Simulation summary

scission of ScCl* into Sc* and Cl* on an Al₃Sc(111) surface exposing both Al and Sc by r²SCAN+rVV10//rev-vdW-DF2 (remark: the same calculation in rev-vdW-DF2 missed its lab check; the saddle has no imaginary mode on a rigid slab) => activation barrier from the adsorbed reactant 1.10 eV